Computed values

formula & space group & case & method & remark & result \\
\hline
TlHF$_{2}$ & R-3m & - & PBEsol & - & elastic constant C13 23.19 GPa; elastic constant C33 38.18 GPa; elastic constant C44 2.20 GPa; Poisson's ratio (Hill average) 0.436; longitudinal speed of sound in a polycrystal 2.345 km/s \\
U2RhMg8 & P4/mmm & - & PBEsol & - & volume 22.9 Å³ per atom \\
W$_{2}$Fe$_{3}$P & P6$_{3}$/mmc & - & LDA & doubtful: it includes the strain energy of another functional's geometry & energy of formation -0.36 eV per atom \\
H4FeO2Cl2 & C2/m & -1.5% uniaxial strain along [001] & vdW-DF-cx & - & largest spin moment on one atom 3.518 μB; uniaxial stress, positive in tension -0.604 GPa \\
InSiS$_{3}$ & P-31m & +1% uniaxial strain along [1-100] & HSE06+D3 & - & lattice constant a 6.232 Å; lattice constant c 6.702 Å; density 3.547 g/cm³; mean distance to the nearest neighbour 2.234 Å; shortest distance from Si to its first shell of neighbours 2.128 Å; longest distance from Si to its first shell of neighbours 2.244 Å \\
beta-acetonitrile (C2H3N) & Cmc21 & - & HSE06+D3 & - & mean electron mass 1.25 electron masses \\
Cd$_{3}$Zn$_{2}$Te$_{4}$Se & Cm & at 6 GPa & SG4 & - & mean electron mass 0.08 electron masses \\
Au4Ge & P4/nbm & - & optB88-vdW & - & density of states within about 0.2 eV of the Fermi level 0.212 states/eV per atom \\